bare amorphous Al₂O₃ surface, HfCl4 adsorbed on a full inhibitor layer of (dimethylamino)trimethylsilane (bound by SiMe3(NMe2) → SiC4H12N* + CH3*; 0.9 per nm²), lateral cell area: 1.11 nm² | transition-state theory on rev-vdW-DF2//r²SCAN+rVV10 (remark: not checked against measurements; one patch of a glass that a learned potential made; with estimated vibrations) | Arrhenius activation energy of molecular desorption at 250 °C 2.03 eV | log10 of the rate coefficient for molecular desorption in s⁻¹ at 150 °C -5.6 | log10 of the rate coefficient for molecular desorption in s⁻¹ at 250 °C -0.9 | log10 of the rate coefficient for molecular desorption in s⁻¹ at 350 °C 2.2